First-principles data

HSE06 on r2SCAN geometries run on a-GaZnO (Ga:Zn = 1:1), Zn atom (bonded to 5 O at 1.89 to 2.47 Å), defect-free, quenched sample 8 (remark: such values missed their lab check; a learned potential made the glass; the sign means little, as η is near 1) finished: zinc-67 quadrupolar coupling C_Q = -18.9 MHz
HSE06 on r2SCAN geometries run on a-In–Ga–Zn–O with cation ratio In:Ga:Zn = 1:2:1, Zn atom (bonded to 4 O; 3.82 Å from the defect) at interstitial H (charge +1; as a hydroxyl; nearest metals Ga at 2.5 Å, In at 2.7 Å, In at 3.0 Å, Zn at 3.0 Å and Ga at 3.1 Å) (remark: such values missed their lab check; a learned potential made the glass) finished: zinc-67 quadrupolar coupling C_Q = -23.1 MHz
LAK on r2SCAN geometries run on amorphous InGaZnO4 of low density (4.75 g/cm³), Zn atom (bonded to 5 O; to 4 O without the defect; 3.53 Å from the defect) at an O vacancy with one H 4.1 Å away (charge +1; as H on metal; the missing O was bonded to 2 Ga and 1 Zn; the metals nearest to the vacant site are Zn at 2.0 Å, Ga at 2.5 Å, Ga at 3.3 Å, In at 3.6 Å and In at 3.7 Å) (remark: such values missed their lab check; a learned potential made the glass; includes a lasting rearrangement of the glass) finished: zinc-67 quadrupolar coupling C_Q = 18.7 MHz
r²SCAN run on a-InZnO (In:Zn = 1:1), Zn atom (bonded to 4 O at 1.97 to 1.99 Å), defect-free, quenched sample 7 (remark: such values missed their lab check; a learned potential made the glass) finished: zinc-67 quadrupolar coupling C_Q = -15.5 MHz, asymmetry parameter η of the electric field gradient tensor = 0.77
LAK on r2SCAN geometries run on a-InZnO (In:Zn = 1:2), Zn atom (neighbours O at 1.83, 1.83 and 2.00 Å; nearest metal Zn at 2.98 Å; 2.14 Å from the defect) at an O vacancy (charge +2; the missing O was bonded to 1 In and 3 Zn; nearest metals Zn at 2.1 Å, Zn at 2.3 Å, In at 2.6 Å, Zn at 2.9 Å and Zn at 2.9 Å) (remark: such values missed their lab check; a learned potential made the glass) finished: zinc-67 quadrupolar coupling C_Q = 51.5 MHz, asymmetry parameter η of the electric field gradient tensor = 0.72
HSE06 on r2SCAN geometries run on amorphous In-Ga-Zn oxide (In:Ga:Zn = 1:3:6), Zn atom (bonded to 4 O at 1.91 to 2.01 Å), defect-free, quenched sample 6 (remark: such values missed their lab check; a learned potential made the glass) finished: zinc-67 quadrupolar coupling C_Q = 14.1 MHz
r²SCAN run on amorphous In-Ga-Zn oxide (In:Ga:Zn = 1:1:2), Zn atom (bonded to 4 O; 3.48 Å from the defect) at an O vacancy with one H 3.7 Å away (charge -1; as H on metal; the missing O was bonded to 2 Ga and 1 Zn; the metals nearest to the vacant site are Zn at 1.4 Å, In at 1.9 Å, Zn at 2.3 Å, Ga at 3.0 Å and Zn at 3.3 Å) (remark: such values missed their lab check; a learned potential made the glass; metals trap two of the electrons, and in HSE06 such forms are almost never as stable as charge +1) finished: zinc-67 quadrupolar coupling C_Q = -15.7 MHz, asymmetry parameter η of the electric field gradient tensor = 0.74
LAK on r2SCAN geometries run on amorphous In-Ga-Zn oxide (In:Ga:Zn = 3:1:1), Zn atom (neighbours O at 2.04, 2.05, 2.05 and 2.27 Å; H at 1.92 Å; nearest metal In at 3.13 Å; 1.92 Å from the defect) at interstitial H (charge -1; as H on metal; nearest metals Zn at 1.9 Å, In at 1.9 Å, In at 2.1 Å, In at 3.1 Å and In at 3.2 Å) (remark: such values missed their lab check; a learned potential made the glass; usually not the lowest form at this charge; includes a lasting rearrangement of the glass) finished: zinc-67 quadrupolar coupling C_Q = 20.1 MHz, asymmetry parameter η of the electric field gradient tensor = 0.66
r²SCAN run on amorphous Ga-Zn oxide (Ga:Zn = 2:1), Zn atom (bonded to 4 O; 3.68 Å from the defect) at an O vacancy (charge 0; the missing O was bonded to 3 Ga; nearest metals Ga at 1.3 Å, Ga at 1.8 Å, Ga at 2.9 Å, Zn at 3.4 Å and Ga at 3.5 Å) (remark: such values missed their lab check; a learned potential made the glass; includes a lasting rearrangement of the glass; the sign means little, as η is near 1) finished: zinc-67 quadrupolar coupling C_Q = 26.5 MHz, asymmetry parameter η of the electric field gradient tensor = 0.90
LAK on r2SCAN geometries run on a-In–Ga–Zn–O with cation ratio In:Ga:Zn = 2:3:1, Zn atom (bonded to 4 O; 2.91 Å from the defect) at an O vacancy holding one H (charge -1; as H on metal; the missing O was bonded to 2 In and 1 Ga; nearest metals In at 1.6 Å, Ga at 2.4 Å, In at 2.4 Å, Ga at 2.8 Å and Zn at 3.1 Å) (remark: such values missed their lab check; a learned potential made the glass; metals trap two of the electrons, and in HSE06 such forms are almost never as stable as charge +1) finished: zinc-67 quadrupolar coupling C_Q = 11.4 MHz
HSE06 on r2SCAN geometries run on a-GaZnO (Ga:Zn = 1:2), Zn atom (bonded to 4 O; 3.58 Å from the defect) at an O vacancy holding one H (charge -1; as H on metal; the missing O was bonded to 1 Ga and 2 Zn; nearest metals Zn at 1.3 Å, Zn at 2.0 Å, Ga at 2.7 Å, Ga at 3.2 Å and Ga at 3.4 Å) (remark: such values missed their lab check; a learned potential made the glass; metals trap two of the electrons, and in HSE06 such forms are almost never as stable as charge +1) finished: zinc-67 quadrupolar coupling C_Q = -19.8 MHz
HSE06 on r2SCAN geometries run on a-In–Ga–Zn–O with cation ratio In:Ga:Zn = 2:1:1, Zn atom (neighbours O at 1.96, 2.02, 2.03 and 2.29 Å; H at 1.84 Å; nearest metal Ga at 2.88 Å; 1.77 Å from the defect) at an O vacancy holding one H (charge +1; as H on metal; the missing O was bonded to 1 In, 2 Ga and 1 Zn; nearest metals Ga at 1.8 Å, Zn at 1.8 Å, In at 2.2 Å, Ga at 2.9 Å and In at 3.7 Å) (remark: such values missed their lab check; a learned potential made the glass) finished: zinc-67 quadrupolar coupling C_Q = 21.3 MHz, asymmetry parameter η of the electric field gradient tensor = 0.69
HSE06 on r2SCAN geometries run on a-In–Ga–Zn–O with cation ratio In:Ga:Zn = 5:1:6, Zn atom (bonded to 5 O; to 4 O without the defect; 3.78 Å from the defect) at interstitial H (charge -1; as a hydroxyl; nearest metals Zn at 2.3 Å, Zn at 2.6 Å, In at 2.7 Å, In at 2.9 Å and In at 2.9 Å) (remark: such values missed their lab check; a learned potential made the glass; it may ionize in a larger cell; metals trap two of the electrons, and in HSE06 such forms are almost never as stable as charge +1; includes a lasting rearrangement of the glass; the sign means little, as η is near 1) finished: zinc-67 quadrupolar coupling C_Q = 18.8 MHz
r²SCAN run on a-In–Ga–Zn–O with cation ratio In:Ga:Zn = 10:1:1, Zn atom (bonded to 4 O; to 5 O without the defect; 2.92 Å from the defect) at an O vacancy (charge +2; the missing O was bonded to 2 In and 1 Ga; nearest metals Ga at 2.1 Å, In at 2.4 Å, In at 2.4 Å, Zn at 2.9 Å and In at 3.5 Å) (remark: such values missed their lab check; a learned potential made the glass) finished: zinc-67 quadrupolar coupling C_Q = 17.2 MHz, asymmetry parameter η of the electric field gradient tensor = 0.60
r²SCAN run on amorphous In-Ga-Zn oxide (In:Ga:Zn = 2:1:3), Zn atom (bonded to 4 O; 3.73 Å from the defect) at an O vacancy (charge +2; the missing O was bonded to 2 In and 2 Zn; nearest metals Zn at 2.1 Å, In at 2.3 Å, In at 2.3 Å, Zn at 2.4 Å and Zn at 3.5 Å) (remark: such values missed their lab check; a learned potential made the glass) finished: zinc-67 quadrupolar coupling C_Q = -18.1 MHz, asymmetry parameter η of the electric field gradient tensor = 0.83
r²SCAN run on a-InZnO (In:Zn = 1:3), Zn atom (bonded to 4 O; 2.42 Å from the defect) at two interstitial H from a split H2 (charge 0; as one H on metal and a hydroxyl; the metals nearest to either H are Zn at 1.6 Å, Zn at 2.3 Å, Zn at 2.4 Å, Zn at 2.4 Å and Zn at 2.6 Å) (remark: such values missed their lab check; a learned potential made the glass) finished: zinc-67 quadrupolar coupling C_Q = 8.0 MHz, asymmetry parameter η of the electric field gradient tensor = 0.69
LAK on r2SCAN geometries run on a-InZnO (In:Zn = 1:5), Zn atom (bonded to 4 O; 3.90 Å from the defect) at an O vacancy with one H 4.0 Å away (charge -1; as H on metal; the missing O was bonded to 4 Zn; the metals nearest to the vacant site are In at 1.9 Å, Zn at 2.0 Å, Zn at 2.0 Å, Zn at 2.0 Å and In at 3.2 Å) (remark: such values missed their lab check; a learned potential made the glass; it may ionize in a larger cell; metals trap two of the electrons, and in HSE06 such forms are almost never as stable as charge +1) finished: zinc-67 quadrupolar coupling C_Q = 33.8 MHz
r²SCAN run on amorphous In-Zn oxide (In:Zn = 5:1), Zn atom (bonded to 5 O at 1.98 to 2.10 Å), defect-free, quenched sample 5 (remark: such values missed their lab check; a learned potential made the glass) finished: zinc-67 quadrupolar coupling C_Q = 15.2 MHz, asymmetry parameter η of the electric field gradient tensor = 0.22
r²SCAN run on a-InZnO (In:Zn = 2:1), Zn atom (bonded to 4 O; 2.60 Å from the defect) at two interstitial H from a split H2 (charge 0; as one H on metal and a hydroxyl; the metals nearest to either H are Zn at 1.6 Å, Zn at 1.7 Å, In at 2.6 Å, Zn at 2.6 Å and In at 2.6 Å) (remark: such values missed their lab check; a learned potential made the glass) finished: zinc-67 quadrupolar coupling C_Q = 28.9 MHz, asymmetry parameter η of the electric field gradient tensor = 0.39
HSE06 on r2SCAN geometries run on a-In–Ga–Zn–O with cation ratio In:Ga:Zn = 2:1:2, Zn atom (bonded to 4 O at 1.93 to 2.02 Å), defect-free, quenched sample 6 (remark: such values missed their lab check; a learned potential made the glass) finished: zinc-67 quadrupolar coupling C_Q = 16.8 MHz
LAK on r2SCAN geometries run on a-GaZnO (Ga:Zn = 1:5), Zn atom (bonded to 4 O; to 3 O without the defect; 2.53 Å from the defect) at interstitial H (charge -1; as a hydroxyl; nearest metals Zn at 2.4 Å, Zn at 2.5 Å, Zn at 2.5 Å, Zn at 2.6 Å and Ga at 2.8 Å) (remark: such values missed their lab check; a learned potential made the glass; metals trap two of the electrons, and in HSE06 such forms are almost never as stable as charge +1; includes a lasting rearrangement of the glass) finished: zinc-67 quadrupolar coupling C_Q = 25.2 MHz
r²SCAN run on amorphous Ga-Zn oxide (Ga:Zn = 5:1), Zn atom (bonded to 4 O; 3.07 Å from the defect) at interstitial H (charge +1; as a hydroxyl; nearest metals Ga at 2.3 Å, Zn at 2.3 Å, Ga at 2.6 Å, Ga at 2.7 Å and Ga at 2.8 Å) (remark: such values missed their lab check; a learned potential made the glass; includes a lasting rearrangement of the glass) finished: zinc-67 quadrupolar coupling C_Q = 20.2 MHz, asymmetry parameter η of the electric field gradient tensor = 0.48
HSE06 on r2SCAN geometries run on amorphous In-Ga-Zn oxide (In:Ga:Zn = 1:3:2), Zn atom (bonded to 4 O; 3.59 Å from the defect) at an O vacancy with one H 3.6 Å away (charge -1; as H on metal; the missing O was bonded to 1 Ga and 3 Zn; the metals nearest to the vacant site are Zn at 1.2 Å, Ga at 1.6 Å, Zn at 2.4 Å, Ga at 3.0 Å and Ga at 3.5 Å) (remark: such values missed their lab check; a learned potential made the glass; metals trap two of the electrons, and in HSE06 such forms are almost never as stable as charge +1) finished: zinc-67 quadrupolar coupling C_Q = 15.0 MHz
LAK on r2SCAN geometries run on a-In–Ga–Zn–O with cation ratio In:Ga:Zn = 3:1:2, Zn atom (bonded to 4 O; 3.92 Å from the defect) at interstitial H (charge -1; as H on metal; nearest metals In at 1.8 Å, Zn at 2.0 Å, Ga at 2.7 Å, In at 2.8 Å and Zn at 2.9 Å) (remark: such values missed their lab check; a learned potential made the glass; usually not the lowest form at this charge; includes a lasting rearrangement of the glass) finished: zinc-67 quadrupolar coupling C_Q = -20.3 MHz
LAK on r2SCAN geometries run on a-In–Ga–Zn–O with cation ratio In:Ga:Zn = 5:1:3, Zn atom (bonded to 4 O; 2.34 Å from the defect) at interstitial H (charge -1; as a hydroxyl; nearest metals Zn at 2.3 Å, Zn at 2.4 Å, In at 2.5 Å, Zn at 2.7 Å and Ga at 2.8 Å) (remark: such values missed their lab check; a learned potential made the glass; the structure isn't a minimum in HSE06; it may ionize in a larger cell; metals trap two of the electrons, and in HSE06 such forms are almost never as stable as charge +1; includes a lasting rearrangement of the glass) finished: zinc-67 quadrupolar coupling C_Q = 21.0 MHz